Relaxed structures from a DFT study of these cases:
- an O vacancy with added 2 H near the interface of nitrided SiO2 on the polar faces of 4H-SiC
- an O vacancy near the interface of nitrided SiO2 on the polar faces of 4H-SiC

They can include metastable forms and reference structures, such as a clean host or a free molecule. Learned potentials proposed many of the starting structures, and made any amorphous part.

A periodic cell (C83H5N13O61Si122), relaxed in r2SCAN:
284
Lattice="11.0972 0 0 -0.4268 11.089 0 -0.4669 -0.38 26.8402" pbc="T T T"
C 7.992 0.708 0.546
C 2.033 2.055 0.717
C 3.321 7.293 0.721
C 0.24 7.949 0.695
C 10.139 2.942 0.798
C 6.336 6.569 0.766
N 5.016 1.383 0.922
C 1.227 5.06 0.867
N 8.388 8.797 0.883
N 5.418 9.566 0.878
N 2.464 10.253 0.946
N 10.556 10.975 0.899
N 7.109 3.623 0.955
N 4.201 4.293 0.957
N 9.262 5.831 1
Si 9.739 1.138 1.31
Si 6.69 1.915 1.348
Si 5.048 7.856 1.327
Si 2.016 8.553 1.341
Si 10.061 9.291 1.291
Si 7.115 10.015 1.258
Si 1.588 0.324 1.37
Si 3.769 2.597 1.357
Si 0.774 3.333 1.427
Si 8.789 4.142 1.428
Si 5.856 4.812 1.384
Si 2.957 5.519 1.429
Si 8.045 7.083 1.377
Si 4.152 10.762 1.367
Si -0.145 6.254 1.472
C 9.693 1.138 3.214
C 6.72 1.868 3.238
C 4.999 7.792 3.228
C 2.007 8.503 3.237
C 10.138 9.242 3.207
C 7.14 10.037 3.188
C 1.588 0.382 3.255
C 3.721 2.6 3.254
C 0.755 3.338 3.293
C 8.841 4.095 3.295
C 5.865 4.846 3.271
C 2.892 5.569 3.297
C -0.109 6.292 3.32
C 7.989 7.065 3.264
C 4.152 10.742 3.254
Si 8.849 10.491 3.845
Si 6.287 0.15 3.878
Si 3.298 0.879 3.892
Si 0.309 1.609 3.886
Si 8.416 2.36 3.887
Si 5.437 3.107 3.884
Si 2.463 3.835 3.913
Si 10.556 4.566 3.922
Si 7.563 5.339 3.91
Si 4.594 6.072 3.904
Si 1.602 6.792 3.91
Si 9.696 7.543 3.9
Si 6.711 8.304 3.865
Si 3.719 9.017 3.878
Si 0.732 9.741 3.876
C 6.284 0.145 5.781
C 3.299 0.88 5.787
C 0.308 1.612 5.778
C 8.42 2.356 5.781
C 5.441 3.103 5.779
C 2.455 3.839 5.797
C 10.556 4.573 5.801
C 7.564 5.331 5.795
C 4.589 6.068 5.793
C 1.596 6.796 5.8
C 9.696 7.541 5.79
C 6.706 8.288 5.773
C 3.717 9.012 5.782
C 0.735 9.741 5.774
C 8.845 10.485 5.753
Si 1.589 0.375 6.397
Si 9.697 1.115 6.392
Si 6.714 1.867 6.411
Si 3.737 2.607 6.407
Si 0.743 3.34 6.408
Si 8.84 4.09 6.403
Si 5.86 4.83 6.418
Si 2.884 5.568 6.415
Si -0.121 6.309 6.409
Si 7.987 7.054 6.416
Si 5.003 7.789 6.417
Si 2.015 8.518 6.424
Si 10.125 9.262 6.409
Si 7.137 10.005 6.405
Si 4.149 10.737 6.414
C 1.591 0.37 8.28
C 9.696 1.109 8.273
C 6.712 1.868 8.304
C 3.74 2.609 8.289
C 0.742 3.342 8.29
C 8.834 4.094 8.278
C 5.855 4.826 8.309
C 2.884 5.567 8.295
C -0.127 6.313 8.288
C 7.988 7.049 8.311
C 4.999 7.782 8.31
C 2.011 8.516 8.323
C 10.125 9.264 8.305
C 7.134 10 8.301
C 4.146 10.733 8.312
Si -0.111 -0.101 8.934
Si 7.992 0.634 8.933
Si 5.004 1.372 8.938
Si 2.041 2.084 8.888
Si 10.099 2.843 8.868
Si 7.137 3.598 8.935
Si 4.151 4.332 8.947
Si 1.17 5.1 8.892
Si 9.273 5.809 8.933
Si 6.278 6.551 8.944
Si 8.418 8.776 8.939
Si 5.427 9.5 8.946
Si 3.294 7.284 8.957
Si 0.297 8.026 8.953
Si 2.436 10.24 8.954
C 10.09 2.84 10.719
C -0.106 -0.094 10.842
C 7.993 0.637 10.832
C 4.997 1.37 10.835
C 2.049 2.072 10.751
C 7.143 3.601 10.832
C 1.169 5.111 10.756
C 9.275 5.804 10.838
C 6.279 6.549 10.842
C 8.419 8.782 10.835
C 5.419 9.488 10.848
C 4.151 4.332 10.857
C 3.284 7.275 10.867
C 0.283 8.021 10.864
C 2.427 10.233 10.868
Si 0.736 3.338 11.158
Si 9.713 1.148 11.441
Si 6.705 1.877 11.444
Si 8.869 4.068 11.444
Si 7.994 7.051 11.442
Si 1.593 0.398 11.504
Si 3.709 2.604 11.464
Si 5.869 4.826 11.481
Si 2.849 5.544 11.494
Si -0.118 6.28 11.494
Si 4.99 7.755 11.498
Si 1.988 8.499 11.493
Si 10.122 9.284 11.482
Si 7.125 10.003 11.457
Si 4.144 10.729 11.464
C 0.737 3.331 12.883
C 9.728 1.174 13.342
C 6.688 1.886 13.314
C 8 7.06 13.309
C 7.115 10.011 13.345
C 3.692 2.614 13.375
C 8.903 4.053 13.368
C 5.906 4.834 13.397
C 2.829 5.506 13.436
C 4.971 7.726 13.423
C 1.969 8.488 13.381
C 10.114 9.314 13.395
C 4.14 10.713 13.356
C 1.593 0.418 13.498
C -0.127 6.256 13.452
Si 6.259 0.16 13.947
Si 0.361 1.841 13.907
Si 8.409 2.36 13.936
Si 2.216 3.738 13.898
Si -0.371 4.385 13.911
Si 7.661 5.334 13.933
Si 3.685 8.985 13.939
Si 3.336 0.889 14.006
Si 5.426 3.129 13.993
Si 9.676 7.586 13.97
Si 6.701 8.267 13.979
Si 8.808 10.556 13.953
Si 4.556 5.965 14.064
Si 1.568 6.733 14.09
Si 0.719 9.746 14.081
C 0.739 3.303 15.205
H 6.713 8.264 15.46
O 3.638 0.968 15.631
O 8.39 2.189 15.578
O 7.935 5.46 15.552
O 3.484 8.944 15.565
O 8.559 10.738 15.592
N 6.305 0.404 15.691
O 4.563 5.681 15.708
N 9.493 7.782 15.685
N 5.383 3.102 15.757
N 0.733 9.429 15.834
N 1.627 6.794 15.871
Si 7.924 0.751 16.203
Si 5.06 1.459 16.287
H 0.725 3.277 16.294
Si 2.131 8.435 16.304
Si 8.973 6.324 16.446
Si 5.016 4.491 16.741
O 10.346 5.447 16.702
Si -0.63 8.781 16.715
Si 0.6 6.256 17.183
O 6.116 5.16 17.746
O 0.02 7.683 17.736
O 7.906 0.858 17.784
O 3.905 3.916 17.822
O 8.219 6.756 17.782
O 2.592 8.399 17.832
O 4.898 1.494 17.901
O 9.753 9.69 17.851
O 1.133 5.648 18.613
Si 6.867 6.341 18.554
Si 3.979 2.566 18.729
O 5.944 7.667 18.708
O 0.252 0.658 18.858
O 2.495 1.973 18.95
Si 9.99 10.469 19.244
Si 7.6 0.378 19.288
O 6.009 10.331 19.34
Si 2.45 8.84 19.364
O 2.046 10.406 19.356
Si 1.708 0.729 19.572
O 8.978 -0.248 19.812
Si 5.516 8.828 19.759
O 7.417 5.825 19.981
Si 0.658 6.366 20.031
O 3.925 8.771 20.012
O 7.378 1.728 20.147
O 1.407 7.828 20.099
O 4.628 2.758 20.184
O 10.117 6.197 20.152
O -0.395 9.808 20.583
Si 8.78 5.514 20.805
O 8.867 3.883 20.921
O 1.436 0.845 21.18
O 6.201 8.429 21.161
Si 7.861 2.688 21.373
O 1.185 5.635 21.382
Si 5.075 2.526 21.71
Si 0.211 10.668 21.846
O 6.469 3.339 21.936
O 5.435 0.996 22.13
O 7.64 10.333 22.196
H 4.612 5.777 22.345
O 8.57 6.12 22.284
O 8.589 1.789 22.511
Si 6.598 9.157 22.531
O 3.847 2.946 22.658
O 10.533 0.069 22.787
O 1.256 9.884 22.811
Si 8.967 0.295 23.018
Si 1.258 5.724 22.988
O 5.319 9.782 23.287
Si 5.28 0.209 23.541
O 1.745 4.279 23.496
O 2.308 6.843 23.483
O 7.248 8.073 23.49
Si 7.77 6.569 23.599
O -0.124 6.098 23.722
Si 4.981 5.772 23.767
O 3.72 0.2 23.882
O 6.565 5.55 23.931
Si 3.104 3.551 23.952
Si 2.046 10.318 24.169
O 4.615 7.2 24.482
O 8.622 -0.011 24.587
O 4.176 4.601 24.57
O 6.144 0.867 24.766
Si 3.042 7.475 24.774
O 8.7 6.615 24.896
O 2.622 9.013 24.91
O 1.508 0.076 25.148
O 2.623 2.48 25.054
Si 10.17 6.044 25.123
O -0.063 2.12 25.209
O 8.275 2.358 25.344
Si 7.601 0.861 25.514
O 9.986 4.457 25.455
Si 1.408 1.605 25.689
Si 9.738 2.897 25.82
O 2.664 6.686 26.137
O -0.189 7.118 26.128
H 5.891 6.179 26.509
H 0.81 4.68 26.617

A periodic cell (C83H5N13O61Si122, charge +2), relaxed in r2SCAN:
284
Lattice="11.0972 0 0 -0.4268 11.089 0 -0.4669 -0.38 26.8402" pbc="T T T"
C 7.991 0.715 0.534
C 2.03 2.06 0.707
C 3.314 7.291 0.695
C 0.246 7.947 0.673
C 10.137 2.947 0.784
C 6.332 6.575 0.753
N 5.015 1.388 0.915
N 7.106 3.627 0.947
C 1.225 5.061 0.856
N 8.39 8.803 0.876
N 5.418 9.573 0.87
N 2.465 10.261 0.941
N 10.554 10.98 0.891
N 4.199 4.296 0.95
N 9.258 5.835 0.994
Si 7.116 10.026 1.233
Si 1.587 0.334 1.35
Si 9.734 1.147 1.287
Si 6.69 1.919 1.327
Si 3.764 2.6 1.336
Si 5.05 7.867 1.307
Si 2.018 8.57 1.326
Si 10.06 9.301 1.27
Si 4.153 10.771 1.349
Si 0.771 3.334 1.408
Si 8.788 4.144 1.408
Si 5.854 4.815 1.364
Si 2.954 5.517 1.413
Si 8.044 7.088 1.36
Si -0.147 6.252 1.454
C 1.588 0.386 3.245
C 9.694 1.142 3.2
C 6.719 1.872 3.227
C 3.721 2.605 3.243
C 4.994 7.796 3.213
C 2.008 8.505 3.222
C 10.14 9.244 3.195
C 7.139 10.04 3.175
C 4.152 10.748 3.245
C 0.753 3.342 3.282
C 8.839 4.098 3.283
C 5.863 4.85 3.26
C 2.89 5.572 3.287
C -0.111 6.295 3.308
C 7.986 7.07 3.255
Si 8.844 10.501 3.828
Si 6.285 0.158 3.864
Si 3.296 0.886 3.88
Si 0.306 1.616 3.871
Si 8.413 2.367 3.872
Si 5.433 3.113 3.87
Si 2.46 3.839 3.899
Si 10.553 4.569 3.907
Si 7.56 5.343 3.895
Si 4.591 6.076 3.889
Si 1.599 6.795 3.897
Si 9.693 7.547 3.887
Si 6.709 8.312 3.85
Si 3.718 9.028 3.868
Si 0.729 9.752 3.864
C 8.846 10.486 5.741
C 6.285 0.147 5.771
C 3.299 0.883 5.779
C 0.308 1.614 5.768
C 8.421 2.358 5.77
C 5.441 3.106 5.77
C 2.455 3.842 5.787
C 10.556 4.576 5.791
C 7.564 5.333 5.785
C 4.588 6.07 5.782
C 1.596 6.799 5.791
C 9.695 7.543 5.78
C 6.704 8.291 5.762
C 3.717 9.015 5.774
C 0.735 9.742 5.766
Si 1.592 0.378 6.389
Si 9.7 1.115 6.381
Si 6.716 1.868 6.402
Si 3.739 2.608 6.399
Si 0.747 3.34 6.397
Si 8.843 4.09 6.393
Si 5.863 4.83 6.408
Si 2.887 5.568 6.405
Si -0.118 6.308 6.4
Si 7.988 7.053 6.406
Si 5.005 7.788 6.408
Si 2.017 8.518 6.418
Si 10.126 9.261 6.401
Si 7.139 10.004 6.395
Si 4.152 10.737 6.407
C 1.589 0.373 8.274
C 9.694 1.112 8.264
C 6.71 1.873 8.296
C 3.739 2.614 8.282
C 0.74 3.346 8.281
C 8.831 4.099 8.27
C 5.854 4.831 8.3
C 2.883 5.572 8.287
C -0.129 6.318 8.281
C 7.985 7.053 8.302
C 4.997 7.786 8.303
C 2.01 8.52 8.318
C 10.124 9.268 8.297
C 7.132 10.004 8.293
C 4.145 10.738 8.305
Si -0.11 -0.101 8.933
Si 7.993 0.635 8.93
Si 5.006 1.372 8.938
Si 2.043 2.086 8.886
Si 10.101 2.844 8.863
Si 7.14 3.6 8.932
Si 4.154 4.334 8.945
Si 1.173 5.102 8.889
Si 9.276 5.81 8.931
Si 6.281 6.552 8.942
Si 8.42 8.777 8.937
Si 5.428 9.5 8.944
Si 3.296 7.285 8.957
Si 0.299 8.027 8.953
Si 2.438 10.241 8.956
C 2.049 2.076 10.748
C 10.086 2.846 10.712
C 1.167 5.119 10.75
C -0.107 -0.088 10.837
C 7.99 0.643 10.826
C 4.994 1.376 10.831
C 7.141 3.608 10.826
C 9.273 5.81 10.832
C 6.277 6.555 10.837
C 8.417 8.789 10.829
C 5.416 9.493 10.843
C 4.15 4.339 10.852
C 3.282 7.28 10.862
C 0.28 8.026 10.859
C 2.425 10.239 10.864
Si 0.727 3.351 11.158
Si 9.706 1.157 11.446
Si 6.699 1.887 11.45
Si 8.863 4.078 11.45
Si 7.989 7.061 11.447
Si 1.586 0.406 11.516
Si 3.704 2.615 11.472
Si 5.863 4.835 11.488
Si 2.843 5.552 11.502
Si -0.124 6.289 11.502
Si 4.984 7.763 11.505
Si 1.981 8.507 11.499
Si 10.116 9.292 11.488
Si 7.118 10.012 11.463
Si 4.138 10.738 11.471
C 0.74 3.331 12.881
C 9.728 1.178 13.34
C 6.688 1.892 13.312
C 7.999 7.066 13.306
C 7.113 10.016 13.344
C 3.693 2.62 13.372
C 8.905 4.056 13.365
C 5.907 4.839 13.394
C 2.828 5.51 13.434
C -0.127 6.257 13.448
C 4.97 7.73 13.422
C 1.968 8.491 13.377
C 10.113 9.319 13.392
C 4.139 10.718 13.354
C 1.593 0.421 13.495
Si 0.357 1.848 13.915
Si 8.405 2.367 13.946
Si 2.212 3.745 13.908
Si -0.373 4.392 13.924
Si 7.66 5.342 13.941
Si 3.68 8.992 13.947
Si 6.256 0.169 13.96
Si 3.333 0.897 14.017
Si 5.424 3.138 14.009
Si 9.671 7.595 13.981
Si 6.698 8.274 13.988
Si 8.803 10.562 13.962
Si 4.553 5.971 14.076
Si 1.564 6.742 14.104
Si 0.715 9.749 14.094
C 0.736 3.307 15.208
O 7.937 5.467 15.55
H 6.708 8.27 15.467
O 3.638 0.977 15.632
O 8.39 2.194 15.579
O 3.478 8.953 15.564
O 8.555 10.746 15.592
N 6.303 0.414 15.693
O 4.559 5.683 15.708
N 9.485 7.791 15.685
N 5.383 3.11 15.759
N 0.73 9.431 15.832
N 1.629 6.8 15.87
Si 7.922 0.757 16.219
Si 5.058 1.467 16.302
H 0.721 3.28 16.296
Si 2.13 8.441 16.319
Si 8.973 6.329 16.455
O 10.352 5.452 16.678
Si -0.636 8.79 16.725
Si 5.016 4.5 16.758
Si 0.6 6.257 17.189
O 6.122 5.171 17.743
O 0.019 7.686 17.729
O 7.9 0.865 17.793
O 3.902 3.921 17.822
O 8.223 6.758 17.786
O 2.594 8.398 17.838
O 9.749 9.701 17.85
O 4.897 1.505 17.907
O 1.13 5.647 18.61
Si 6.87 6.349 18.568
Si 3.977 2.575 18.744
O 5.948 7.675 18.706
O 0.257 0.659 18.859
O 2.498 1.976 18.957
Si 7.598 0.383 19.304
O 6.008 10.336 19.345
Si 9.991 10.476 19.251
Si 2.453 8.842 19.376
O 2.049 10.406 19.352
Si 1.71 0.73 19.579
O 8.979 -0.243 19.817
Si 5.519 8.831 19.764
O 7.423 5.83 19.988
Si 0.662 6.363 20.036
O 3.928 8.769 20.017
O 1.407 7.825 20.098
O 7.379 1.736 20.155
O 4.636 2.779 20.189
O 10.122 6.199 20.16
O -0.393 9.804 20.581
Si 8.784 5.518 20.816
O 8.873 3.888 20.931
O 1.441 0.838 21.187
O 6.207 8.426 21.161
Si 7.869 2.693 21.383
O 1.201 5.624 21.377
Si 5.083 2.535 21.714
Si 0.214 10.66 21.846
O 6.477 3.342 21.951
O 5.429 0.999 22.123
O 7.634 10.336 22.2
O 8.57 6.125 22.294
H 4.638 5.787 22.368
O 8.6 1.79 22.516
Si 6.593 9.158 22.532
O 3.856 2.954 22.665
O 10.538 0.057 22.791
O 1.258 9.873 22.814
Si 8.973 0.293 23.012
Si 1.276 5.724 22.979
O 5.309 9.781 23.282
Si 5.274 0.21 23.529
O 1.756 4.288 23.513
O 2.324 6.849 23.471
O 7.235 8.078 23.502
Si 7.774 6.581 23.608
O -0.106 6.109 23.713
Si 5 5.769 23.791
O 3.716 0.202 23.886
Si 3.116 3.556 23.957
O 6.582 5.554 23.974
Si 2.045 10.317 24.166
O 4.622 7.195 24.518
O 8.631 -0.004 24.589
O 4.187 4.6 24.591
O 6.138 0.868 24.759
Si 3.047 7.484 24.761
O 8.718 6.645 24.901
O 2.62 9.015 24.923
O 2.631 2.483 25.061
Si 10.18 6.052 25.101
O 1.506 0.074 25.151
O -0.063 2.127 25.2
O 8.268 2.372 25.34
Si 7.598 0.87 25.489
O 9.989 4.47 25.454
Si 1.409 1.608 25.668
Si 9.737 2.906 25.797
O 2.648 6.685 26.132
O -0.172 7.129 26.122
H 5.893 6.185 26.496
H 0.806 4.678 26.606

A periodic cell (C83H5N13O61Si122), relaxed in r2SCAN:
284
Lattice="11.0972 0 0 -0.4268 11.089 0 -0.4669 -0.38 26.8402" pbc="T T T"
C 7.978 0.708 0.551
C 2.028 2.056 0.701
C 3.293 7.286 0.73
C 0.181 7.948 0.677
C 10.126 2.937 0.8
N 5.002 1.387 0.923
C 1.21 5.065 0.869
C 6.317 6.604 0.869
N 8.367 8.799 0.897
N 5.397 9.571 0.891
N 2.447 10.251 0.942
N 10.54 10.975 0.904
N 7.09 3.631 0.964
N 4.192 4.304 0.958
N 9.233 5.833 1.002
Si 9.724 1.138 1.316
Si 1.987 8.551 1.323
Si 10.037 9.295 1.304
Si 7.095 10.017 1.268
Si 1.575 0.327 1.367
Si 6.675 1.919 1.351
Si 3.757 2.602 1.354
Si 0.763 3.334 1.419
Si 8.773 4.143 1.429
Si 5.843 4.822 1.413
Si 2.937 5.522 1.441
Si 8.032 7.094 1.424
Si 5.017 7.871 1.359
Si 4.133 10.766 1.371
Si -0.17 6.254 1.465
C 9.678 1.14 3.218
C 6.705 1.871 3.242
C 1.982 8.505 3.228
C 10.12 9.248 3.217
C 7.123 10.039 3.196
C 1.575 0.387 3.254
C 3.708 2.606 3.253
C 0.743 3.339 3.289
C 8.827 4.096 3.298
C 5.851 4.848 3.291
C 2.877 5.57 3.305
C -0.126 6.295 3.317
C 7.984 7.072 3.296
C 4.971 7.803 3.251
C 4.133 10.748 3.258
Si 6.27 0.153 3.882
Si 3.283 0.885 3.893
Si 0.296 1.613 3.886
Si 8.403 2.363 3.89
Si 5.423 3.109 3.892
Si 2.448 3.837 3.915
Si 10.544 4.568 3.921
Si 7.553 5.34 3.922
Si 4.577 6.076 3.917
Si 1.585 6.795 3.91
Si 9.688 7.548 3.915
Si 6.694 8.309 3.879
Si 3.694 9.025 3.886
Si 0.716 9.746 3.876
Si 8.832 10.495 3.853
C 6.272 0.147 5.784
C 3.287 0.885 5.788
C 0.297 1.615 5.778
C 8.409 2.359 5.784
C 5.429 3.104 5.785
C 2.444 3.841 5.799
C 10.547 4.576 5.801
C 7.555 5.332 5.804
C 4.577 6.07 5.802
C 1.585 6.799 5.801
C 9.688 7.545 5.8
C 6.693 8.292 5.783
C 3.701 9.018 5.788
C 0.723 9.745 5.775
C 8.833 10.488 5.759
Si 1.579 0.379 6.398
Si 9.687 1.118 6.394
Si 6.704 1.87 6.414
Si 3.725 2.61 6.41
Si 0.733 3.342 6.408
Si 8.831 4.092 6.406
Si 5.85 4.832 6.423
Si 2.873 5.57 6.417
Si -0.129 6.311 6.413
Si 7.978 7.057 6.422
Si 4.99 7.793 6.421
Si 2.002 8.522 6.427
Si 10.115 9.266 6.414
Si 7.126 10.008 6.41
Si 4.137 10.741 6.417
C 1.583 0.372 8.279
C 9.689 1.112 8.274
C 6.706 1.87 8.306
C 3.733 2.611 8.29
C 0.735 3.343 8.29
C 8.828 4.095 8.28
C 5.848 4.828 8.312
C 2.876 5.569 8.296
C -0.133 6.314 8.29
C 7.981 7.051 8.315
C 4.991 7.785 8.313
C 2.003 8.518 8.325
C 10.118 9.267 8.308
C 7.127 10.002 8.304
C 4.139 10.736 8.313
Si -0.117 -0.098 8.935
Si 7.986 0.636 8.935
Si 4.998 1.374 8.939
Si 2.034 2.086 8.887
Si 10.093 2.844 8.869
Si 7.132 3.599 8.937
Si 4.145 4.334 8.948
Si 1.163 5.101 8.893
Si 9.268 5.81 8.935
Si 6.272 6.553 8.946
Si 8.412 8.779 8.942
Si 5.42 9.502 8.947
Si 3.287 7.286 8.957
Si 0.291 8.028 8.954
Si 2.429 10.243 8.954
C 2.046 2.074 10.749
C 10.088 2.841 10.72
C -0.109 -0.092 10.842
C 7.99 0.638 10.833
C 4.995 1.372 10.834
C 7.141 3.602 10.833
C 1.166 5.111 10.754
C 9.273 5.805 10.838
C 6.278 6.549 10.842
C 8.417 8.783 10.837
C 5.417 9.489 10.848
C 4.149 4.334 10.856
C 3.282 7.276 10.864
C 0.281 8.023 10.863
C 2.425 10.235 10.865
Si 0.734 3.339 11.157
Si 9.711 1.149 11.442
Si 6.703 1.877 11.444
Si 8.868 4.068 11.444
Si 7.993 7.052 11.443
Si 1.59 0.4 11.502
Si 3.707 2.606 11.462
Si 5.868 4.826 11.482
Si 2.847 5.545 11.49
Si -0.119 6.281 11.492
Si 4.989 7.755 11.495
Si 1.987 8.501 11.488
Si 10.121 9.286 11.481
Si 7.123 10.003 11.458
Si 4.143 10.731 11.46
C 0.737 3.331 12.882
C 9.729 1.173 13.344
C 6.689 1.885 13.313
C 8.003 7.061 13.309
C 7.117 10.01 13.345
C 4.143 10.715 13.349
C 3.692 2.614 13.371
C 8.905 4.052 13.366
C 5.908 4.833 13.398
C 2.829 5.505 13.426
C -0.124 6.257 13.448
C 4.973 7.724 13.419
C 1.974 8.49 13.372
C 10.118 9.316 13.393
C 1.594 0.419 13.492
Si 6.262 0.159 13.944
Si 0.363 1.841 13.905
Si 8.409 2.36 13.937
Si 2.217 3.739 13.894
Si -0.37 4.386 13.909
Si 7.667 5.334 13.932
Si 3.691 8.987 13.928
Si 3.336 0.888 13.997
Si 5.427 3.127 13.99
Si 9.683 7.587 13.965
Si 6.703 8.266 13.978
Si 8.81 10.556 13.955
Si 4.554 5.963 14.058
Si 1.575 6.738 14.079
Si 0.726 9.747 14.075
C 0.742 3.303 15.203
O 7.96 5.458 15.548
H 6.715 8.26 15.459
O 3.635 0.961 15.621
O 8.388 2.188 15.579
O 3.503 8.95 15.553
O 8.56 10.737 15.593
N 6.308 0.399 15.689
O 4.544 5.668 15.699
N 9.517 7.784 15.679
N 5.38 3.092 15.752
N 0.754 9.433 15.824
N 1.65 6.801 15.854
Si 7.925 0.749 16.207
Si 5.057 1.447 16.278
H 0.728 3.278 16.292
Si 2.153 8.441 16.295
Si 8.995 6.328 16.439
Si 5.008 4.482 16.732
O 10.368 5.45 16.705
Si -0.6 8.778 16.706
Si 0.634 6.253 17.165
O 6.114 5.17 17.71
O 0.056 7.681 17.723
O 7.914 0.858 17.789
O 3.916 3.899 17.827
O 8.217 6.78 17.753
O 2.629 8.417 17.819
O 9.799 9.696 17.841
O 4.885 1.465 17.887
Si 6.87 6.343 18.52
O 1.218 5.65 18.575
Si 4.001 2.548 18.733
O 5.954 7.667 18.713
O 0.274 0.657 18.898
O 2.518 1.979 19.017
Si 10.021 10.451 19.249
Si 7.628 0.365 19.294
O 6.021 10.334 19.339
Si 2.484 8.844 19.356
O 2.075 10.407 19.363
Si 1.73 0.721 19.613
Si 5.541 8.83 19.765
O 8.569 10.791 19.797
O 7.439 5.784 19.92
O 10.164 6.137 19.988
Si 0.7 6.36 19.983
O 3.951 8.768 20.022
O 1.438 7.825 20.072
O 7.439 1.707 20.171
O 4.724 2.728 20.153
O -0.372 9.774 20.584
Si 8.834 5.508 20.693
O 8.879 3.889 20.916
O 1.457 0.799 21.224
O 6.251 8.449 21.163
Si 7.901 2.682 21.391
O 1.163 5.673 21.376
Si 5.1 2.46 21.692
Si 0.226 10.613 21.865
O 6.489 3.262 21.982
O 5.436 0.926 22.121
O 8.724 6.247 22.115
O 7.577 10.472 22.166
O 8.692 1.841 22.534
Si 6.656 9.203 22.518
O 3.798 2.851 22.557
O 10.537 0.001 22.798
O 1.26 9.815 22.833
Si 8.988 0.325 23.026
Si 1.268 5.721 22.983
O 6.371 5.819 23.212
Si 7.776 6.625 23.341
O 5.359 9.722 23.327
O 1.693 4.228 23.415
O 7.494 8.201 23.43
Si 5.293 0.153 23.541
O 2.414 6.752 23.48
O -0.094 6.123 23.75
Si 3.055 3.489 23.831
O 3.734 0.134 23.882
Si 2.071 10.242 24.183
O 4.142 4.546 24.373
Si 5.359 5.588 24.455
O 8.63 -0.004 24.589
O 8.548 6.337 24.726
O 4.696 7.065 24.747
O 6.142 0.847 24.758
Si 3.097 7.376 24.803
O 2.69 8.93 24.887
O 2.591 2.447 24.977
Si 10.082 6.002 25.08
O 1.54 0.019 25.161
O -0.086 2.047 25.208
O 8.257 2.355 25.351
Si 7.594 0.851 25.515
O 10.027 4.416 25.456
H 6.224 5.044 25.49
Si 1.408 1.565 25.664
Si 9.736 2.865 25.818
O -0.386 7.136 26.103
O 2.569 6.639 26.154
H 0.797 4.694 26.62
H 5.9 6.272 26.629
